Simulation summary

## a shorted capacitor of polar (Pca21) ZrO2 (001) between Ta(110) electrodes, 8 cation planes thick, bcc Ta strained to fit the film, abrupt single-domain model, polarization counted from cubic fluorite
RPBE on r2SCAN+rVV10 geometries results
remark: the same calculation in r2SCAN+rVV10 missed its lab check; includes any change in the interface's bonding
n-type SBH difference between polarization states (away from minus toward the electrode): -0.19 eV

## hafnium nitride (HfN) (Fm-3m), randomly distributed substitutional O on N sites, 2.9 per 100 lattice sites, or 6% of the N sites
PBEsol results
typical d_NN(O–O): 4.79 Å
typical nearest-neighbor distance from O to N: 3.14 Å
typical nearest-neighbor distance from O to Hf: 2.30 Å
typical d_NN(N–N): 3.16 Å
typical nearest-neighbor distance from N to Hf: 2.23 Å
typical d_NN(Hf–Hf): 3.12 Å

## bare α-Al2O3 (0001) substrate, C atom (bonded to 3 H and N; one of 4 alike) of intact adsorbed Zr(NEtMe)4, coverage 0.73 per nm²
r2SCAN+rVV10 results
C–H bond length: 1.09 Å
C–N bond length: 1.49 Å
height above the topmost non-hydrogen atom of the adsorbate-free surface: 2.7 Å

## gas-phase dissociative electron attachment e⁻ + BMe2(NHMe) → BMe2 + NHMe⁻
CCSD(T)//ωB97X-D3(BJ) results
remark: not checked against measurements
E_th (thermochemical, 0 K): 5.17 eV

## amorphous In-Ga-Zn oxide (In:Ga:Zn = 5:1:6), In atom (bonded to 6 O at 2.12 to 2.41 Å), defect-free, quenched sample 4
r2SCAN results
remark: such values missed their lab check, which had only other elements; a learned potential made the glass
quadrupole coupling constant C_Q of ¹¹⁵In: -132 MHz
EFG asymmetry parameter η: 0.58

## gaseous W(CO)4(OH2)⁺, doublet, cation of: aquatetracarbonyltungsten
ωB97X-D3(BJ) results
largest carbon–tungsten–oxygen bond angle: 137 °

## Si-terminated bare CoSi2(111) surface (outermost trilayer Si-Co-Si), F atom (bonded to C) of intact adsorbed CF, coverage 0.91 per nm²
RPBE ΔSCF on r2SCAN+rVV10 geometries results
remark: not checked against measurements; at best metastable, as a reacted form is lower; a bond of the surface opens
F 1s binding energy shift relative to F bonded to H in gas-phase HF (work function of the adsorbate-free surface added): -4.38 eV

## amorphous oxide with a metal composition of In:Ga:Zn = 3:1:1, metal with a share of the trapped electrons at interstitial H (charge -1; with two electrons trapped on metals)
HSE06 ΔSCF on r2SCAN geometries results
remark: not checked against measurements; a learned potential made the glass; most sites may ionize in a larger cell; some sites include a lasting rearrangement of the glass; most sites are probably less stable than at charge +1
1σ scatter in ΔE_B(Ga 2p) over 5 sites where the atom is Ga: 0.29 eV

## bare W(110), reaction [CH3S]* + Mo(CO)6 → [CH3S]Mo(CO)5* + CO at a full inhibitor layer of methanethiol (bound by MeSH → CH3S* + ½ H2; 8.1 per nm²), 1.48 nm² cell, gas at 10 Pa
transition-state theory on r2SCAN+rVV10 results
remark: not checked against measurements; a higher saddle may lie on the way; a product has no bond to the surface, and might desorb; from a constrained structure, not a true saddle; with estimated vibrations
log10 of the backward rate constant (s⁻¹) at 250 °C: 0.1

## diamond cubic silicon (Fd-3m), N(i) defect, with the pure elements as reservoirs
r2SCAN with HSE06 band edges results
remark: a lower state may be missing; not checked against measurements
formation energy with the Fermi level at midgap: 1.31 eV
favoured charge state with the Fermi energy at the middle of the band gap: 0.00 e

## addition channel of the gas-phase WOF4 + HI reaction leading to W(OH)F4I
ωB97M-V//ωB97X-D3(BJ) results
quantum tunnelling correction factor at 100 °C from the Eckart model for the highest transition state: 2.5
quantum tunnelling correction factor at 200 °C from the Eckart model for the highest transition state: 1.7
quantum tunnelling correction factor at 300 °C from the Eckart model for the highest transition state: 1.4
quantum tunnelling correction factor at 400 °C from the Eckart model for the highest transition state: 1.3

## zinc-blende InSb (F-43m), Ta on In's site
HSE06 results
remark: an unsure finite-size correction; spin-orbit coupling matters here, and is left out; less sure for a partly filled d or f shell; this method missed its lab check
(+/0) thermodynamic transition level above the valence band edge: 0.14 eV
(+/0) thermodynamic transition level below the conduction band edge: 0.22 eV

## anatase titanium dioxide (I41/amd), Be(Ti) defect
DD-RSH-CAM results
(4+/+) thermodynamic transition level above the valence band edge: 1.92 eV
(4+/+) thermodynamic transition level below the conduction band edge: 2.74 eV

## an O vacancy holding one H in amorphous In-Ga-Sn oxide (In:Ga:Sn = 4:1:1), charge -1, with H bonded to In at 1.93 Å, In at 2.02 Å, and 2.38 Å from the nearest O
r2SCAN results
remark: a learned potential made the glass; this method's wavenumbers just missed their lab check
top harmonic frequency among the H vibrations: 1365 1/cm
Bader charge of the hydrogen atom: -0.49 e

## Ru(CO)4/RuAl(100) (Al-terminated)
r2SCAN+rVV10//rev-vdW-DF2 results
remark: the same calculation in rev-vdW-DF2 missed its lab check on binding energies
adsorption free energy in the harmonic approximation at 200 °C and 10 Pa: -1.79 eV
adsorption free energy in the harmonic approximation at 300 °C and 10 Pa: -1.51 eV
adsorption free energy in the harmonic approximation at 400 °C and 10 Pa: -1.24 eV

## the reaction AlH3(N(CH3)3)* → AlH3* + N(CH3)3* on Co(0001)
optB88-vdW//rev-vdW-DF2 results
remark: this method puts whole depositions too far uphill
ΔE of reaction with adsorbates at infinite separation: 0.84 eV

## (100) face of β-ZrF4, ligand transfer F* + CCl4 → Cl* + CFCl3, which hands Cl to a top Zr atom (originally bonded to 6 F), 1.54 nm² cell
HSE06-D3(BJ)//r2SCAN+rVV10 results
remark: not checked against measurements
binding energy of the reactant on the surface before reaction (negative if bound): -0.47 eV
ΔE_rxn (separated reactants → separated products): -0.01 eV
ΔE from separated reactants to adsorbed products, prior to desorption: -0.05 eV
desorption energy of the product molecule: 0.04 eV

## O vacancy with added 2 H near the interface of HfO2/SiO2 on Si0.75Ge0.25(001) strained to Si, 0.1 Å into the amorphous SiO2 from interface 1, the upper (001) face of Si0.75Ge0.25 against SiO2
HSE06 results
remark: one site in one model; shallow levels aren't counted
thermodynamically stable charge state for all Fermi levels in the Si0.75Ge0.25 gap: 0.00 e

## the second transition state in the aqueous cleavage of the Si-O bond of Si(OH)3-OTi(OH)3 (a cluster model of a silicate of Ti) by HF2⁻, 3 further explicit waters, etchant at 1 mol/L, associative path; at this point: Si-O breaks
B3LYP-D4/C-PCM results
Si–O distance to the leaving group: 2.188 Å
imaginary frequency magnitude: 162 1/cm

## amorphous InGaZnO4, Zn atom (neighbours O at 1.89, 2.01 and 2.10 Å; H at 1.66 Å; nearest metal Ga at 3.02 Å; 1.66 Å from the defect) at an O vacancy holding one H (charge -1; as H on metal; the missing O was bonded to 1 Ga and 2 Zn; nearest metals Ga at 1.8 Å, Zn at 2.1 Å, In at 2.5 Å, Zn at 3.0 Å and Zn at 3.4 Å)
LAK ΔSCF on r2SCAN geometries results
remark: not checked against measurements; a learned potential made the glass; metals trap two of the electrons, and in HSE06 such forms are almost never as stable as charge +1; includes a lasting rearrangement of the glass; without the cell's charged background, about 0.2 eV higher per unit of positive charge
E_B(Zn 2p) − ⟨E_B(Zn 2p, defect-free film)⟩: 0.46 eV

## neutral hydrolysis of the B-F bond of [BF3-F]⁻ in water, 3 further explicit waters, in pure water, direct path with no adduct
PBE0-D3(BJ)/SMD//B3LYP-D4 results
remark: this method missed its lab check
ΔG_RC relative to isolated reactants (T = 25 °C): 19.1 kJ/mol
transition-state free energy relative to infinitely separated reactants at 25 °C (B–O bond forms as B–F bond breaks): 141.5 kJ/mol
ΔG of the product complex vs. separated reactants (25 °C): 36.6 kJ/mol

## free-standing (110) film of 14 cation layers cut from zinc blende (F-43m) ZnO, indexed on a 4.5 × 4.5 × 4.5 Å cell, bare
one-shot HSE06 on r2SCAN+rVV10 orbitals and geometries results
remark: not checked against measurements; the k-mesh can miss a band edge
E_ea relative to the bulk conduction-band edge (mean of both sides): 4.78 eV

## gaseous HfBr(NMe2), name: bromo(dimethylamido)hafnium
PBE0-D3(BJ)//ωB97X-D3(BJ) results
remark: the spin-orbit correction may lower a closed shell slightly too much
E_el(S = 1) − E_el(S = 0): 0.37 eV

## niobium nickel boride (NbNiB2) (Pnma), r2SCAN structure, axes b < a < c
r2SCAN results
average Fermi velocity: 3.96 ×10⁵ m/s